Simulation summary

1. gas-phase reaction SiI3OC(CH3)(CHC(CH3)(O)) → CH3CCC(CH3)O + SiI3OH: r2SCAN-D4//PBE0-D3(BJ) (remark: not checked against measurements) reaction enthalpy ΔrH at T = 298 K 161.8 kJ mol⁻¹
2. gas-phase ligand exchange Pt(acac)2 + AlCl3 → Pt(acac)Cl + Al(acac)Cl2, acac: acetylacetonate: PBE0-D3(BJ)//ωB97X-D3(BJ) (remark: not checked against measurements) enthalpy change of the reaction at 298 K -22.2 kJ mol⁻¹
3. gas-phase reaction ScCp2Cl → ScCpCl + Cp: rev-vdW-DF2//PBE0-D3(BJ) (remark: not checked against measurements) reaction enthalpy ΔrH at T = 298 K 402.9 kJ mol⁻¹
4. the gas-phase reaction Si2Cl6 + NH3 → Si(SiCl3)Cl2(NH2) + HCl: ωB97M-V//PBE0-D3(BJ) reaction enthalpy ΔHr at T = 298 K 20.1 kJ mol⁻¹, reaction free energy at 298 K and 1 bar 14 kJ mol⁻¹, reaction free energy at 500 K and 1 bar 10 kJ mol⁻¹, reaction free energy at 700 K and 1 bar 5 kJ mol⁻¹
5. gas-phase reaction Zn(C2H5)(acac) → ZnH(acac) + C2H4, acac: acetylacetonate: RPBE//PBE0-D3(BJ) (remark: the same calculation in ωB97M-V missed its lab check) reaction enthalpy ΔrH at T = 298 K 79.5 kJ mol⁻¹
6. gas-phase reaction GeEtCl3 → GeHCl3 + C2H4: ωB97M(2)//PBE0-D3(BJ) (remark: not checked against measurements) reaction enthalpy ΔHr at T = 298 K 145.6 kJ mol⁻¹
7. gas-phase reaction PH2(SMe) → PH + MeSH: PBE0-D3(BJ) (remark: not checked against measurements) reaction enthalpy ΔHr at T = 298 K 232.6 kJ mol⁻¹, ΔS of reaction at T = 298 K and p = 1 bar 150 J/(mol K)
8. gas-phase reaction Hf(CH3)2Cp2 + SiH3NHSiH3 → Hf(N(SiH3)2)(CH3)2Cp + CpH, second reactant: a molecular model of an imide bridge; surface modeled: silicon nitride: r2SCAN-D4//ωB97X-D3(BJ) (remark: not checked against measurements) enthalpy change of the reaction at 298 K 57.8 kJ mol⁻¹